## ZrSn3TeS7 (space group Pm)
LDA results
remark: doubtful: it includes the strain energy of another functional's geometry
ZrSn3S8–ZrSn3Te8 mixing energy (P2/m endmembers as reference): 5.075 meV atom⁻¹